{"compound": "antipolar orthorhombic Pbca ZrO₂ with 3.12% uncompensated O vacancies on the O sites", "system": "Zr₃₂O₆₂ supercell, zero stress", "method": "HSE06 on r2SCAN+rVV10 geometries", "remark": "not checked against measurements", "ΔE vs. Pca2_1 [meV per formula unit]": -10.1}
{"compound": "non-polar orthorhombic (Pbcn) HfO2 with Ce on 12.5% of the cation sites, with the dopants filling adjacent cation planes in turn, normal to the polar phase's b axis", "system": "stress-free, Hf28Ce4O64 cell", "method": "HSE06 on r2SCAN+rVV10 geometries", "remark": "not checked against measurements", "ΔE vs. Pca2_1 [meV per formula unit]": -3.7}